When a ZnSe(110)/BaSrTi2O6(100) [perovskite (110)] junction is calculated with r2SCAN+rVV10, the work of separation is 0.886 J/m², the shortest distance across is 2.01 Å and the interface dipole is 1.86 eV.

When ZnCN2 in I-42d is calculated with derived from HSE06 and from an estimate of the branch point (r2SCAN), the shifted height of the branch point above the valence-band top is 2.252 eV.

We ran r2SCAN+rVV10 on a WN(0001)/HfGe2(021) junction and found that its work of separation is 4.10 J/m², its shortest distance across is 2.45 Å and its contact potential is 0.574 eV.

We ran r2SCAN+rVV10 with HSE06 band edges on a SnSe(010) (Cmcm)/InP(100) stack and found that its valence offset (film less substrate) is 0.463 eV and its conduction offset (film less substrate) is -0.429 eV.

When a CuAl(11-2)/Ba2ZnN2(110) junction is calculated with r2SCAN+rVV10, the shortest distance across is 1.90 Å and the interface dipole is 2.29 eV.

We ran a dielectric-dependent hybrid with spin–orbit coupling on the BaZrO3/Ba0.5Ca0.5Zr0.25Hf0.75O3 interface grown on SrZr0.75Sn0.25O3(001) and found that its hole barrier from the first layer into the second is 0.0729 eV, its calculated first layer's gap is 5.30 eV and its calculated second layer's gap is 5.91 eV.

When a Ti3InN(100)/Ba2Nb5O9(001) junction is calculated with r2SCAN+rVV10, the work of separation is 3.53 J/m², the shortest distance across is 2.00 Å and the contact potential is 0.550 eV.

We ran r2SCAN+rVV10 with HSE06 band edges on a PbTi3O7(001)/MoSe2(0001) stack and found that its valence offset (film less substrate) is -1.67 eV and its conduction offset (film less substrate) is 0.217 eV.